| formula | case | theory | remark | log10(rate on TiN(100) / rate on Si₃N₄) at 150 °C | log10(rate on TiN(100) / rate on Si₃N₄) at 250 °C | log10(rate on TiN(100) / rate on Si₃N₄) at 350 °C |
|---|---|---|---|---|---|---|
| bare (100)-oriented TiN relative to amorphous Si₃N₄ with surface group densities of 4.3 nm⁻² for NH₂ and 4.3 nm⁻² for NH | initial uptake of bis(ethylcyclopentadienyl)ruthenium after the inhibitor hexafluoroacetylacetone (enol) (100 Pa; a full layer wherever it stays), p_precursor = 10 Pa | transition-state theory on r2SCAN+rVV10 (no better than guessing on published processes) | this method missed its lab check on sticking probabilities; first steps on ideal surfaces, not a film's selectivity; one patch of a glass that a learned potential made; the slab has a lower form; this approach missed its lab check on selectivity; uptake on TiN(100) may be too low | 7.4 | 5.1 | 3.5 |